Calculated properties

a collision-limit estimate on PBE0-D3(BJ) with Lindemann falloff predicts that the gas-phase reaction Zr(CH3O)(MeCp)2(CH3) → Zr(CH3O)(MeCp)(CH3) + MeCp (remark: not checked against measurements) has a log10(k_max / s⁻¹) at 300 °C in 100 Pa N2, with k_max an upper bound on the rate constant of -11.8.